Computed values

Mg4SnSiO8 (I-4) by HSEsol → theoretical direct band gap 4.544 eV